DFT results

Co3Mn3Sb2O16 (space group P1) by r²SCAN+U -> electrons per atom (filled shells, Co 3d) 7.1, band centre from the valence band top (filled shells, Co 3d) -2.52 eV, electrons per atom (filled shells, Mn 3d) 4.8, band centre from the valence band top (filled shells, Mn 3d) -3.97 eV, electrons per atom (filled shells, Sb 5s) 0.7, band centre from the valence band top (filled shells, Sb 5s) -8.31 eV
C16H22STi (space group P-1) by r²SCAN+rVV10 -> field gradient Vzz (Ti) 5.11 ×10²¹ V/m², field gradient's asymmetry (Ti) 0.72, quadrupole coupling size (Ti) 30.5 MHz, highest NQR line (Ti) 6.18 MHz, field gradient Vzz (S) 17.3 ×10²¹ V/m², field gradient's asymmetry (S) 0.29
CeClF4Li (space group C2/m) by r²SCAN shifted to the HSE06 gap -> computed onset above band gap 0.23 eV, onset of direct absorption at 10 per μm 2.81 eV, direct absorption at 589 nm 0.00 per μm, efficiency of an ideal solar cell 0.5 μm thick by direct absorption 9.2 %
Hf2N2O (space group P1) by r²SCAN shifted to the HSE06 gap -> refractive index at long wavelengths 2.47, electronic permittivity 6.12, refractive index at 589 nm 2.57, birefringence at long wavelengths 0.018, birefringence at 589 nm 0.021, Abbe number 21
Ca3SnI2 (space group Immm) by r²SCAN+rVV10 shifted to the HSE06 gap -> refractive index at 589 nm (along a) 2.67, refractive index at 589 nm (along b) 3.39, refractive index at 589 nm (along c) 3.68
Hf2RhTa2 (space group I4/mmm) by r²SCAN -> colour CIELAB (L*) 78, colour CIELAB (a*) 3, colour CIELAB (b*) 0.00, colour CIELAB (C*) 3
CoMg2Sn (space group P63/mmc) by r²SCAN -> bulk modulus 72 GPa
ordered Mg0.5Zn0.5WN2 (space group P-3m1) by r²SCAN -> volume 10 Å³ per atom
Rb2TlCo2F7 (space group Imm2) by HSE06 -> computed least direct gap 5.12 eV, computed band gap with spin-orbit coupling 5.09 eV
PaS6Sr2Tl3 (space group C2/m) by r²SCAN+rVV10 -> electrons per atom (filled shells, Tl 6s) 1.9, band centre from the valence band top (filled shells, Tl 6s) -3.92 eV, electrons per atom (filled shells, Tl 6p) 0.9, electrons per atom (filled shells, Pa 6d) 2.8, electrons per atom (filled shells, Pa 5f) 1.7, band centre from the valence band top (filled shells, Pa 5f) -1.21 eV
potassium manganese chloride (space group Pnma) by r²SCAN+U -> largest spin moment within a sphere 4.49 μB, mean spin splitting in the top 1 eV of filled states 0.009 eV, mean spin splitting in the bottom 1 eV of empty states 0.007 eV, best other order less best altermagnet 4.5 meV per magnetic atom; vs lab value: ordered moment 4.6 μB (α, for Mn)
Cs2N2S (space group C2/c) by HSE06 -> computed band gap 2.1 eV
ordered Ba0.5Ca0.5Sn3 (space group P-6m2) by r²SCAN -> states at the Fermi level per eV per atom of its element (Ba 5d) 0.26, states at the Fermi level per eV per atom of its element (Ca 3d) 0.24, states at the Fermi level per eV per atom of its element (Sn 5s) 0.061, states at the Fermi level per eV per atom of its element (Sn 5p) 0.33
LTT NiO4Pr2 by r²SCAN+U -> bulk over shear modulus 2.83, longitudinal sound speed 5.40 km/s, transverse sound speed 2.65 km/s, mean sound speed 2.97 km/s, Debye temperature 373 K, minimum lattice thermal conductivity 1.1 W/(m K)
Cu3ScTe3 (space group R-3) by r²SCAN -> gap slope with pressure -62.3 meV/GPa, computed gap slope with log volume 3.22 eV, computed least direct gap slope with log volume 2.65 eV, hydrostatic bulk modulus 51.7 GPa
ordered CdSe0.25S0.75 (space group R3m) by r²SCAN+rVV10 -> electrons per atom (filled shells, Cd 4d) 10, band centre from the valence band top (filled shells, Cd 4d) -7.84 eV, electrons per atom (filled shells, Se 4p) 5.2, band centre from the valence band top (filled shells, Se 4p) -1.93 eV, electrons per atom (filled shells, S 3p) 5.2, band centre from the valence band top (filled shells, S 3p) -2.33 eV
C13H19ClGeN2 (space group P-1) by r²SCAN+rVV10 -> formation energy -0.1 eV per atom
Ag3Cl8CoNa3 (space group R-3m) by r²SCAN+U shifted to the HSE06 gap -> refractive index at long wavelengths 1.75, electronic permittivity 3.07, refractive index at 589 nm 1.78, birefringence at long wavelengths 0.015, birefringence at 589 nm 0.018, Abbe number 41
Au2Mg2SrZn2 (space group R-3m) by r²SCAN -> electrons per atom (filled shells, Au 5d) 9.8, band centre from the Fermi level (filled shells, Au 5d) -5.09 eV, electrons per atom (filled shells, Zn 3d) 10, band centre from the Fermi level (filled shells, Zn 3d) -7.51 eV
Fe3Al (space group Pm-3n) by r²SCAN -> states at the Fermi level 0.50 per eV per atom
InNiO6Te (space group P42nm) by r²SCAN+U -> electrons per atom (filled shells, Te 5s) 0.7, band centre from the valence band top (filled shells, Te 5s) -9.77 eV, electrons per atom (filled shells, Te 5p) 1.2, band centre from the valence band top (filled shells, Te 5p) -5.60 eV, electrons per atom (filled shells, O 2p) 5.0, band centre from the valence band top (filled shells, O 2p) -2.78 eV
Cu2GaPt (space group P21/m) by r²SCAN -> resistivity times mean free path along worst axis 18.7 ×10⁻¹⁶ Ω m²
HfNb2Se2Te4 (space group P3m1) by r²SCAN+rVV10 -> volume 28 Å³ per atom
Ag3Ni3O8Te (space group C2/m) by r²SCAN+U -> formation energy -0.9 eV per atom
C2HfTa (space group P4/mmm) by r²SCAN -> states at Fermi level with spin-orbit coupling 0.26 per eV per atom, cohesive energy with spin-orbit coupling 8.09 eV/atom
CrO6SrTc (space group P312) by r²SCAN -> nearest neighbours (Tc–O) 1.89 Å, nearest neighbours (Cr–O) 1.92 Å, nearest neighbours (Sr–O) 2.53 Å
AsCa3Cl3 (space group Pm-3m) by r²SCAN+rVV10 -> mean Bader charge (Ca) 1.52 e, mean Bader charge (As) -2.00 e, mean Bader charge (Cl) -0.85 e
Ag2AuCa3 (space group P4/mmm) by r²SCAN -> resistivity times mean free path along worst axis 10.3 ×10⁻¹⁶ Ω m²
Al2BaSn2 (space group Pnma) by r²SCAN -> mean Bader basin volume (Ba) 29.8 Å³, mean Bader basin volume (Al) 14.8 Å³, mean Bader basin volume (Sn) 43.1 Å³
GaPt2Si (space group Pmmn) by r²SCAN -> wavelength (dip in reflectance) 690 nm, reflectance (dip in reflectance) 49 %
tin diselenide (space group I-42d) by r²SCAN+rVV10 -> electrons per atom (filled shells, Sn 5s) 1.3, band centre from the valence band top (filled shells, Sn 5s) -7.92 eV, electrons per atom (filled shells, Sn 5p) 2.1, electrons per atom (filled shells, Se 4p) 4.4, band centre from the valence band top (filled shells, Se 4p) -2.06 eV
AgO6RuTe (space group P-31c) by HSE06 -> computed band gap 1.0 eV